HSE06 on r²SCAN+rVV10 geometries gives tetragonal (P42/nmc) ZrO2 with Y on 12.5% of the cation sites, Ti on 6.25% of the cation sites and compensating vacancies on 3.12% of the O sites (stress-free, one quasi-random Zr26Y4Ti2O62 cell) (remark: not checked against measurements) a computed E_gap (counting any defect levels) of 5.01 eV.

HSE06 on r²SCAN+rVV10 geometries gives In-doped wurtzite AlN with In on 41.7% of cation sites (stress-free, one quasi-random Al28In20N48 cell) (remark: this method missed its lab check) a computed E_gap (counting any defect levels) of 2.88 eV.

HSE06 on r²SCAN+rVV10 geometries predicts that Sr-doped wurtzite ZnO with Sr on 25% of cation sites (stress-free, one quasi-random Zn36Sr12O48 cell) (remark: this method missed its lab check) has a computed E_gap (counting any defect levels) of 2.98 eV.

HSE06 on r²SCAN+rVV10 geometries predicts that wurtzite GaN with Sc on 25% of the cation sites (stress-free, one quasi-random Ga36Sc12N48 cell, lowest unconstrained path found for polarization reversal in 48 formula units) has a computed E_gap (at the transition state) of 3.31 eV.